DFT results

r2SCAN+rVV10 gives trigonal Cu2HfP2 [P-3m1] (under 2 GPa pressure) a V/N of 15 Å³/atom.